Calculated properties

According to r2SCANh, orthorhombic Ga2VO4 in Imma has a calculated least direct gap of 0.61 eV, a density of 5.85 g/cm³ and an energy above competing phases of 54 meV/atom.

When Ca5In2Sb6 (Pbam) is measured, the shear modulus is 21.9 GPa (speed of sound). At the r2SCAN+rVV10 level, Ca5In2Sb6 in Pbam shows a shear modulus of 24 GPa and a Young's modulus of 61 GPa.

Experiment gives Ga2S3 (Cc) a band gap of 2.8 eV. At the HSE06 level, trigonal gallium sesquisulfide in P-3m1 shows a calculated least direct gap of 1.51 eV.

According to r2SCAN, orthorhombic Hg2GeO4 in Pnma has a bulk modulus of 51 GPa.

According to SCAN, InIr2O6 in P21/m has a formation energy of -1.08 eV per atom.

According to r2SCAN+rVV10, the (1 1 0) face of cubic SrIr4Bi12 in Im-3 has a surface energy of 0.86 J/m².

According to learned potential, on a structure that it relaxed and DFT didn't, the (0 0 1) face of tetragonal Ti4MoC4 in I4/m (slab: large) has an adsorption energy of F by a learned potential, on a structure that it relaxed and DFT didn't of -1.503 eV.

At the HSEsol level, triclinic PbCd23Be6Se30 in P1 shows a magnetic moment of 0.00 μB per atom.

At the r2SCAN level, cubic praseodymium dodecaboride in Fm-3m shows a shear modulus of 210 GPa and a Young's modulus of 478 GPa.

At the optB86b-vdW level, rhombohedral InSbSe in R-3m shows a formation energy of -0.11 eV per atom.

At the derived from a search for surface states (r2SCAN+rVV10) level, CdInPS in R3m (remark: may differ on a face or cut of like energy) shows a share of the crystal's semilocal gap that the face keeps of 95 %.

At the HSE06 level, rhombohedral La16InGa15O48 in R-3 shows a calculated band gap of 5.44 eV.

At the derived from a search for surface states (r2SCAN) level, monoclinic zirconium(IV) molybdate in C2/c (remark: may differ on a face or cut of like energy) shows a share of the crystal's semilocal gap that the face keeps of 96 %.

According to r2SCAN+rVV10, tetragonal Mg4VO5 in I4/m has a bulk modulus of 175 GPa.

At the r2SCAN+rVV10 level, the (010) surface of BiZrO4 in P-1 shows a surface energy of 0.99 J/m².

At the r2SCAN level, the (0001) face of trigonal Ba8CoNb6O24 in P-3m1 shows an ionization energy of 3.58 eV.

According to RPBE, the (1 1 2) face of tetragonal ZrCu6Si2 in P4/mmm has a work function of 4.46 eV.

According to r2SCAN+rVV10, Ga4As3N in P-43m has a density of 5.60 g/cm³, an energy above competing phases of 219 meV/atom, a cohesive energy of 3.55 eV/atom and a states at Fermi level of 0.05 per eV per atom.

At the HSE06 level, tetragonal Cd2AsBr in I-42d shows a calculated band gap of 1.37 eV.

According to r2SCAN, the (0001) face of rhombohedral MgZr2N in R-3m has a surface energy of 1.28 J/m².

At the r2SCAN+rVV10 level, trigonal Mg4O3(OH)2 in P-3m1 shows a magnetic moment of 0.00 μB per atom.

According to PBEsol, rhombohedral Mo6Fe7 in R-3m has a density of 9.94 g/cm³, an energy above competing phases of 4 meV/atom and a states at Fermi level of 0.97 per eV per atom.

As measured, SiC (phase not stated) has an ionisation energy of 6.5 eV (approximate value). According to r2SCAN, the (11-20) surface of 8H-SiC in P63mc has an ionization energy of 5.56 eV.

According to r2SCAN, tetragonal strontium hydride chloride in P4/nmm has a calculated band gap of 4.42 eV.